First-principles data

Ga4PAsSb2 [I-4]
functional: r²SCAN+D3(BJ)
conduction-band effective mass: 0.05 m_0